formula & system & functional & initial-state Bader charge of O (no core hole) [e] & final-state partial charge on O from Bader analysis, including the charge of the core hole [e] & number of electrons gained by the adsorbate on core-hole formation from Bader analysis, which overestimates the charge transfer \\
\hline
silanol-terminated SiO2 (α-cristobalite, (101) face) with 4.9 single ≡Si–OH sites per nm² & O atom (in a molecule with no bond to the surface; bonded to H and C; accepting 2 H bonds from O, donating an H bond to O) of intact adsorbed EtOH, coverage 0.61 × 10¹⁴ cm⁻² & r2SCAN on r2SCAN+rVV10 geometries & -1.21 & -0.75 & 0.13 \\